Computed values

Compound, Space group, Case, Method, Result, experimental value
Lu2O3, Ia-3, -, "an estimate of Ce³⁺'s light (r2SCAN+U ΔSCF and a learned potential's force constants, scaled to measurement)", estimated energy of Ce³⁺'s 5d-4f emission 2.03 eV, -
Ag16 Se32 Si7 Zn8 Zr1, I-4, -, r2SCANh, volume 24.4 Å³ per atom, -
ilmenite-type ZnGeO3, R-3, neutral O vacancy defect, HSE06, change of the net moment by a vacancy 0.00 μB, -
α-SrSiO3, -, -, HSEsol, formation energy -3.21 eV per atom, formation enthalpy -1633.9 kJ/mol (298 K)